BeB2ON2 [Cmc2_1, No. 36] was studied in r2SCAN, where its ρ_calc equals 3.30 g/cm³, its decomposition energy (negative if stable) equals 197 meV atom⁻¹ and its cohesive energy per atom equals 6.48 eV/atom.
Within r2SCAN+rVV10, Al4NiCs2Si2 [I4/mmm, No. 139] is found to have a ρ_calc of 3.13 g/cm³, a cohesive energy per atom of 3.69 eV/atom and a total density of states (TDOS) at E_F of 0.242 per eV per atom.
Zr2CO [Fd-3m, No. 227] was studied in r2SCAN, where its ρ_calc equals 6.91 g/cm³, its decomposition energy (negative if stable) equals 23 meV atom⁻¹ and its total density of states (TDOS) at E_F equals 0.23 per eV per atom.
Within r2SCAN, Al4Zr2Sc2C7 [P-3m1, No. 164] is found to have a ρ_calc of 4.21 g/cm³, a cohesive energy per atom of 6.31 eV/atom and a total density of states (TDOS) at E_F of 0.473 per eV per atom.
Within r2SCAN+rVV10, Ba2Sr2O7 [Pmma, No. 51] is found to have a ρ_calc of 5.36 g/cm³, a decomposition energy (negative if stable) of 53 meV atom⁻¹ and a cohesive energy per atom of 4.84 eV/atom.
Within r2SCAN, AlVB4 [P6/mmm, No. 191] is found to have a ρ_calc of 4.09 g/cm³, a decomposition energy (negative if stable) of 39 meV atom⁻¹ and a total density of states (TDOS) at E_F of 0.16 per eV per atom.
Within PBEsol, TiHf3RbN5 [R3m, No. 160] is found to have a ρ_calc of 9.77 g/cm³, a decomposition energy (negative if stable) of 47 meV atom⁻¹ and a total density of states (TDOS) at E_F of 0.16 per eV per atom.
In5Nb3Ta9C8 [Pmm2, No. 25] was studied in PBEsol, where its ρ_calc equals 12.05 g/cm³, its decomposition energy (negative if stable) equals 9 meV atom⁻¹ and its total density of states (TDOS) at E_F equals 0.30 per eV per atom.